Computed values

At the DFT-r2SCAN level, V3CuAg (Cmcm) shows a mean distance from Cu to its 13 nearest neighbours of 2.795 Å.